When a vanadium-substituted W site in free-standing monolayer 2H-WSe2 is calculated with r2SCAN+rVV10 (remark: a lower bound, as the guest's own compounds aren't counted; not checked against measurements), the formation energy of the neutral defect under W-rich conditions, with μ_V referenced to bcc V is -0.30 eV and the formation energy of the neutral defect under Se-rich conditions, with μ_V referenced to bcc V is -1.92 eV. When Si_Mo defect in a free-standing 2H-MoSe2 monolayer is calculated with r2SCAN+rVV10 (remark: a lower bound, as the guest's own compounds aren't counted; not checked against measurements), the formation energy at q = 0 under molybdenum-rich conditions with diamond-cubic silicon as the Si source is 3.75 eV and the formation energy at q = 0 under selenium-rich conditions with diamond-cubic silicon as the Si source is 1.70 eV. When NH2 at an sulfur site in freestanding monolayer 2H-WS2 is calculated with r2SCAN+rVV10 (remark: a lower bound, as the guest's own compounds aren't counted; not checked against measurements), the E_f(q=0) under W-rich conditions with N and H from N2 and H2 gas, respectively is 0.29 eV and the E_f(q=0) under S-rich conditions with N and H from N2 and H2 gas, respectively is 1.57 eV. When the V-on-Mo substitutional defect in freestanding 1L-MoS2 (2H, biaxial strain ε = +4%) is calculated with rev-vdW-DF2 (remark: a lower bound, as the guest's own compounds aren't counted; not checked against measurements), the formation energy of the neutral defect under Mo-rich conditions, with μ_V referenced to bcc V is 0.05 eV and the formation energy of the neutral defect under S-rich conditions, with μ_V referenced to bcc V is -2.49 eV. We ran HSE06 on Ga_B in free-standing monolayer h-BN (remark: depends on the cell's size; not checked against measurements) and found that its neutral formation energy referenced to solid Ga and α-B is 4.32 eV. We ran HSE06 on Sc on Mo's site in free-standing monolayer 2H-MoTe2 (remark: a lower bound, as the guest's own compounds aren't counted; not checked against measurements) and found that its zero-charge defect formation energy, molybdenum-rich growth conditions, bulk hcp Sc as reference phase is -0.67 eV and its zero-charge defect formation energy, tellurium-rich growth conditions, bulk hcp Sc as reference phase is -1.67 eV. When Se-substitutional Ge in freestanding ML InSe is calculated with HSE06 (remark: a lower bound, as the guest's own compounds aren't counted; not checked against measurements), the formation energy at q = 0 under indium-rich conditions with diamond-cubic germanium as the Ge source is 1.63 eV and the formation energy at q = 0 under selenium-rich conditions with diamond-cubic germanium as the Ge source is 2.92 eV.